Calculated properties

According to r2SCAN+rVV10, the band of the Si-H stretch of SiH bonded to three Si (2 modes per cell) at the reacting site after the step SiH2Cl* → SiH* + HCl(g) (at two bonded surface atoms (Si-SiH2Cl and Si-H)) on Si(110) with adsorbed H covering the rest of the surface (A_cell = 1.3 nm²) (remark: not checked against measurements; this method's intensities are noisy on Si and Ge, and weak ones by twofold or more; the product may have lower forms) has an IR intensity per cell with the field normal to the surface of 10 km/mol.

At the PBEsol level, the band of the torsion of OH bonded to Si (one mode per cell) at the reacting site after the step O-H* + Si(nPr)(OMe)3 → O-Si(nPr)(OMe)2* + MeOH on OH-terminated α-cristobalite SiO2(101) with 4.9 single Si-OH groups per nm² (A_cell = 1.6 nm²) (remark: not checked against measurements; the product may have lower forms; rough, from few k-points) shows an infrared intensity per cell, sum of the two in-plane polarizations of 89 km/mol.